HSE06 run on tetragonal HfNbCN (No. 99), P substituting for N (site 1 of 4), with 25% phosphorus finished: N(E) within ~0.4 eV of EF = 0.267 states/eV per atom
r²SCAN run on monoclinic ZnCdIn2Ga2Se4Te4 (No. 5) finished: volume = 30.4 Å3/atom
GGA-PBEsol run on orthorhombic AgCu9 (No. 47) finished: lowest optical-branch frequency at the BZ center (negative for an imaginary mode) = 45.53 cm-1
r²SCAN run on rhombohedral Sc2GaAlO6 (No. 148) finished: volume = 10.2 Å3/atom
OFR2 run on orthorhombic Sc5SbBi4 (No. 71), neutral Cu interstitial defect, periodic cell with 30 atoms finished: N(E) within ~0.4 eV of EF = 0.233 states/eV per atom
r²SCAN run on tetragonal YSc2N3(100) surface (No. 129), 8.2 Å thick film finished: E_vac − E_CBM = 2.80 eV
vdW-DF2 run on Mg6Ir2Rh (P-3m1) (remark: doubtful: it includes the strain energy of another functional's geometry) finished: heat of formation = -0.49 eV per atom
SevenNet-l3i5 (machine-learned potential) run on tetragonal Hf4NbN5 (No. 87) finished: heat of formation = -1.65 eV per atom
optB88-vdW run on Hf6CN2 (P-31m), neutral C interstitial, 27-atom cell, from the pure elements (remark: doubtful: it includes the strain energy of another functional's geometry) finished: formation enthalpy = -2.08 eV
rVV10 run on trigonal TiPtS4 (No. 164), Ga substituting for Pt, substituted fraction x = 1/6 finished: substitution energy E_sub = -0.13 eV
HSE06 run on orthorhombic CuGa2PSeS (No. 20) finished: crystallographic density Dx = 4.665 g/cc, mean nearest-neighbour distance = 2.343 angstrom, cell parameter a = 5.444 angstrom, b-axis lattice constant = 16.59 angstrom, cell length c = 5.437 angstrom, average distance d_avg from Se to the 4 nearest atoms = 2.439 angstrom
optB86b-vdW run on wurtzite-derived zinc silicon nitride, Bi substituting for Zn, substituted fraction x = 1/8 (remark: doubtful: it includes the strain energy of another functional's geometry) finished: substitution energy E_sub = 5.16 eV
AM05 run on trigonal Ni2In2Bi (No. 156), Pb substituting for Bi, substituted fraction x = 1/6 finished: N(E) within ~0.4 eV of EF = 0.493 states/eV per atom
r²SCAN run on CoTi2Si2 (P4/mbm), (100) surface, 8.8 Å film finished: mean nearest-neighbour distance = 2.383 angstrom, z_max − z_min of the slab's atomic positions = 7.933 angstrom, minimum interatomic distance = 2.226 angstrom
vdW-DF-cx run on orthorhombic perovskite zinc metagermanate, B substituting for Ge, with 12.5% boron finished: cell spin magnetic moment = 0.998 μB, largest atomic spin magnetic moment = 0.422 μB
WC run on Li2SrAsH (Cmcm) finished: bulk modulus B0 = 39 GPa